DFT results

When SnSi5C6 (Pmm2, No. 25) is calculated with HSE, the unit cell dimension a is 3.149 Å, the unit-cell parameter b is 9.487 Å and the lattice parameter c is 4.452 Å. We ran r2SCAN+D3(BJ) on MoWSnS6 (Cm, No. 8) and found that its unit cell dimension a is 15.81 Å, its unit-cell parameter b is 3.292 Å, its lattice parameter c is 7.181 Å, its D_calc is 5.556 g/cm^3, its mean distance to the closest neighbouring atom is 2.433 Å and its ∠(a, c) of the conventional cell is 109.1 °. When the Cl_O defect (site 1 of 3) in B-V2O5 (C2/c, No. 15) (10% Cl) is calculated with GGA-PBEsol, the unit cell dimension a is 12.47 Å, the unit-cell parameter b is 4.647 Å, the lattice parameter c is 5.430 Å, the mean dopant–neighbour distance over the 2 closest atoms is 2.304 Å and the change in cell volume per atom is 9.012 %. When the Au_Nb defect in Nb2C (P-3m1, No. 164) (1 in 18) is calculated with r²SCAN, the unit cell dimension a is 3.134 Å, the lattice parameter c is 4.975 Å, the mean dopant–neighbour distance over the 3 closest atoms is 2.455 Å and the change in cell volume per atom is -0.012 %. We ran HSE on Na2FeBr4 (Cmmm) and found that its unit cell dimension a is 8.657 Å. We ran r²SCAN on Ti substituting for W (site 3 of 5) in V2W5C2N5 (P3m1) (6.67% Ti) and found that its unit cell dimension a is 2.850 Å, its lattice parameter c is 19.50 Å, its mean dopant–neighbour distance over the 6 closest atoms is 2.174 Å and its change in cell volume per atom is -0.212 %. We ran r²SCAN on the Si_Pt defect in Pt (1 in 27) and found that its unit cell dimension a is 3.931 Å, its mean dopant–neighbour distance over the 12 closest atoms is 2.732 Å and its change in cell volume per atom is -0.708 %. When TaNb2WS8 (Imm2) is calculated with r2SCAN+D3(BJ), the unit cell dimension a is 3.291 Å, the unit-cell parameter b is 24.48 Å and the lattice parameter c is 5.701 Å.